Computed values

## beta-trisilicon tetranitride (P6₃/m, No. 176), S replacing N, charge -2, spin 1/2, on the N site with 3 Si at a mean 1.74 Å, about C1 symmetry, nucleus: N with 3 Si at 1.71 to 1.80 Å, 1.8 Å from the atom with the most spin
HSE06 results
remark: this charge is never the stable one
l = 1 component of the spin population in the atom's PAW sphere: 0.036 electrons